DFT results

At the r2SCAN+rVV10 level, Ba2Zr3S8 (C2/m) shows a mean Bader basin volume (Ba) of 28.3 Å³, a mean Bader basin volume (Zr) of 12.6 Å³ and a mean Bader basin volume (S) of 32.4 Å³. According to r2SCAN+rVV10, La₂I₃Cl₃ (#174) has a mean Bader basin volume (La) of 21.0 Å³, a mean Bader basin volume (I) of 42.4 Å³ and a mean Bader basin volume (Cl) of 26.7 Å³. At the r²SCAN level, In₂Ni₃Se₂ (#166) shows a mean Bader basin volume (Ni) of 12.8 Å³, a mean Bader basin volume (In) of 19.0 Å³ and a mean Bader basin volume (Se) of 21.7 Å³. According to r²SCAN, Ni₂SrP₂ (#139) has a mean Bader basin volume (Sr) of 18.0 Å³, a mean Bader basin volume (Ni) of 12.2 Å³ and a mean Bader basin volume (P) of 20.7 Å³.